{"formula": "TiSi (titanium monosilicide)", "sg": "No. 65", "case": "+2.25% equibiaxial strain in (001), other strain components zero", "xc": "DFT (r2SCAN)", "DOS within ~0.2 eV of E_F [states/eV per atom]": 0.537, "ΔE vs. the undeformed cell [meV per atom]": 12.99, "average in-plane stress (σ_xx + σ_yy)/2 (tensile > 0) [GPa]": 6.059}